DFT-LDA predicts that Sn₂HgMgP₄ (I4̄) has a mean electron mass of 0.06 electron masses.